Calculated properties

3C-SiC
functional: r2SCAN
band gap's slope at 300 K: -0.17 meV/K
band gap's zero point shift: -182 meV
band gap's shift at 300 K: -206 meV
band gap's change from 0 to 300 K: -24 meV
mean electronic permittivity: 6.50
observed: electronic permittivity = 6.52 (3C, 300 K)

CaCu2S2 in P-3m1
functional: r2SCAN
band gap's slope at 300 K (by thermal expansion): -0.27 meV/K
band gap's zero point shift (by thermal expansion): -38 meV
band gap's shift at 300 K (by thermal expansion): -94 meV

In₇AlP₈ in F4̄3m, No. 216
functional: r2SCAN
band gap's slope at 300 K (by vibrations at a fixed lattice): -0.29 meV/K
band gap's zero point shift (by vibrations at a fixed lattice): -54 meV
band gap's shift at 300 K (by vibrations at a fixed lattice): -117 meV

AgCuCdSiS4 in I-4
functional: r2SCAN
band gap's slope at 300 K (by vibrations at a fixed lattice): -0.22 meV/K
band gap's zero point shift (by vibrations at a fixed lattice): -79 meV
band gap's shift at 300 K (by vibrations at a fixed lattice): -117 meV

ZnScRhO₄ in Imma, No. 74
functional: r2SCAN
band gap's slope at 300 K (by vibrations at a fixed lattice): -0.36 meV/K
band gap's zero point shift (by vibrations at a fixed lattice): -276 meV
band gap's shift at 300 K (by vibrations at a fixed lattice): -324 meV

orthorhombic PbO
functional: r2SCAN
band gap's slope at 300 K (by vibrations at a fixed lattice): -0.60 meV/K
band gap's zero point shift (by vibrations at a fixed lattice): -283 meV
band gap's shift at 300 K (by vibrations at a fixed lattice): -398 meV

BiO₂ in C2/c, No. 15
functional: r2SCAN
band gap's slope at 300 K (by vibrations at a fixed lattice): -0.65 meV/K
band gap's zero point shift (by vibrations at a fixed lattice): -354 meV
band gap's shift at 300 K (by vibrations at a fixed lattice): -471 meV

Cu₂CdSiTe₂Se₂ in Fmm2, No. 42
functional: r2SCAN
band gap's slope at 300 K (by vibrations at a fixed lattice): -0.15 meV/K
band gap's zero point shift (by vibrations at a fixed lattice): -28 meV
band gap's shift at 300 K (by vibrations at a fixed lattice): -60 meV

polar orthorhombic ZrO₂
functional: r2SCAN
band gap's slope at 300 K (by vibrations at a fixed lattice): -0.65 meV/K
band gap's zero point shift (by vibrations at a fixed lattice): -525 meV
band gap's shift at 300 K (by vibrations at a fixed lattice): -623 meV

Ag2O3 in Fdd2
functional: r2SCAN
band gap's slope at 300 K (by thermal expansion): -0.03 meV/K
band gap's zero point shift (by thermal expansion): -13 meV
band gap's shift at 300 K (by thermal expansion): -17 meV

zinc-blende CdSe in F4̄3m, No. 216
functional: r2SCAN
band gap's slope at 300 K: -0.37 meV/K
band gap's zero point shift: -56 meV
band gap's shift at 300 K: -142 meV
band gap's change from 0 to 300 K: -86 meV
mean electronic permittivity: 6.50
observed: CdSe (phase not stated): electronic permittivity = 6.2 (optical frequency)

In4AsP3 in Amm2
functional: r2SCAN
band gap's slope at 300 K: -0.31 meV/K
band gap's zero point shift: -59 meV
band gap's shift at 300 K: -123 meV
band gap's change from 0 to 300 K: -64 meV
mean electronic permittivity: 10.30

Al₄B₆O₁₅ in R3, No. 146
functional: r2SCAN
band gap's slope at 300 K: -0.64 meV/K
band gap's zero point shift: -985 meV
band gap's shift at 300 K: -1071 meV
band gap's change from 0 to 300 K: -86 meV
mean electronic permittivity: 2.60

alpha-MgSO₄
functional: r2SCAN
band gap's slope at 300 K: -1.18 meV/K
band gap's zero point shift: -851 meV
band gap's shift at 300 K: -1036 meV
band gap's change from 0 to 300 K: -185 meV
mean electronic permittivity: 2.50

MgCdTe₂ in Pmn2₁, No. 31
functional: r2SCAN
band gap's slope at 300 K (by vibrations at a fixed lattice): -0.54 meV/K
band gap's zero point shift (by vibrations at a fixed lattice): -59 meV
band gap's shift at 300 K (by vibrations at a fixed lattice): -192 meV

Al₄SiC₄ in P6₃mc, No. 186
functional: r2SCAN
band gap's slope at 300 K (by thermal expansion): 0.00 meV/K
band gap's zero point shift (by thermal expansion): 1 meV
band gap's shift at 300 K (by thermal expansion): 1 meV

corundum-type Mg₄Ta₂O₉
functional: r2SCAN
band gap's slope at 300 K (by thermal expansion): -0.01 meV/K
band gap's zero point shift (by thermal expansion): -8 meV
band gap's shift at 300 K (by thermal expansion): -8 meV

SrZrN₂ in R3̄m, No. 166
functional: r2SCAN
band gap's slope at 300 K: 0.77 meV/K
band gap's zero point shift: -66 meV
band gap's shift at 300 K: 132 meV
band gap's change from 0 to 300 K: 198 meV
mean electronic permittivity: 9.10

In7GaP8 in F-43m
functional: r2SCAN
band gap's slope at 300 K (by vibrations at a fixed lattice): -0.25 meV/K
band gap's zero point shift (by vibrations at a fixed lattice): -47 meV
band gap's shift at 300 K (by vibrations at a fixed lattice): -101 meV

Mg₂(BO₃)F in Pnma, No. 62
functional: r2SCAN
band gap's slope at 300 K (by vibrations at a fixed lattice): -0.94 meV/K
band gap's zero point shift (by vibrations at a fixed lattice): -1049 meV
band gap's shift at 300 K (by vibrations at a fixed lattice): -1193 meV

boron subarsenide (B₆As)
functional: r2SCAN
band gap's slope at 300 K (by thermal expansion): -0.02 meV/K
band gap's zero point shift (by thermal expansion): -18 meV
band gap's shift at 300 K (by thermal expansion): -21 meV

Mg2CdTe3 in Cc
functional: r2SCAN
band gap's slope at 300 K (by vibrations at a fixed lattice): -0.63 meV/K
band gap's zero point shift (by vibrations at a fixed lattice): -81 meV
band gap's shift at 300 K (by vibrations at a fixed lattice): -233 meV

Li₇NbO₆ in R3, No. 146
functional: r2SCAN
band gap's slope at 300 K (by vibrations at a fixed lattice): -0.77 meV/K
band gap's zero point shift (by vibrations at a fixed lattice): -860 meV
band gap's shift at 300 K (by vibrations at a fixed lattice): -970 meV

Al₂SbAs in P4̄m2, No. 115
functional: r2SCAN
band gap's slope at 300 K (by vibrations at a fixed lattice): -0.33 meV/K
band gap's zero point shift (by vibrations at a fixed lattice): -57 meV
band gap's shift at 300 K (by vibrations at a fixed lattice): -125 meV